Calculated properties

Compound	Space group	System	Theory	Remark	Result
cubic NdLa3Si4O5N6	P213	-	DFT-PBEsol	4f moments left out	net magnetization 0.00 μB/atom
triclinic Mo2W2CrO15	P-1	-	DFT-HSE06	-	calculated minimum direct energy gap 3.18 eV; calculated energy gap including spin-orbit interaction 3.16 eV
Mg2Pt13Ag5	R3m	-	DFT-r2SCAN	-	net magnetization 0.00 μB/atom
L21 SnMnCo2(331) surface	-	-	DFT-r2SCAN	-	workfunction 4.28 eV
triclinic TcCu8Tl23Br48	P-1	-	r²SCAN+U+rVV10	the magnetic order is undecided	net magnetization 0.04 μB/atom
triclinic Hf2Tl2O5	P-1	-	DFT-r2SCAN	-	formation energy -2.67 eV/atom
FeGa4	Im-3m	(321) surface	DFT-r2SCAN	-	surface formation energy 1.03 J m-2
trigonal Al2PbS3	P-3m1	-	DFT-r2SCAN	-	atomic volume 23.3 A^3/atom
Pd5Te8	P-3m1	-	r²SCAN+rVV10	-	net magnetization 0.00 μB/atom
Pd5Bi	P-3m1	-	DFT-r2SCAN	-	K_0 156 GPa
InMo(PO4)3	R-3	-	DFT-r2SCAN	-	formation energy -2.22 eV/atom
monoclinic MoBiO4Cl	C2/m	-	DFT-HSE06	-	calculated band gap E_g 2.34 eV
rhombohedral Zr2Hf2RbN5	R-3m	-	DFT-r2SCAN	-	elongation of the crystal's equilibrium form 1; formation energy of a 5 nm nanoparticle -1.590 eV/atom
cubic In2Y6N	Fm-3m	-	r²SCAN+rVV10	-	elongation of the crystal's equilibrium form 1; particle flatness (Wulff model) 1; proportion of the equilibrium particle surface occupied by the dominant facet type 49 %; mean surface energy of the equilibrium morphology 1.24 J m-2; formation energy of a 5 nm nanoparticle -0.536 eV/atom; degree of sphericity of the equilibrium crystal habit 0.94
rhombohedral BeCe6O12	R-3	-	DFT-PBEsol	-	mass per unit volume 6.60 g/cc; E_compound − E_competing phases 210 meV per atom; DOS at the Fermi level 1.36 per eV per atom
Ti5Ta3Al2B4C4	P63/mmc	-	DFT-r2SCAN	-	shear modulus of elasticity 174 GPa; elastic modulus (E) 415 GPa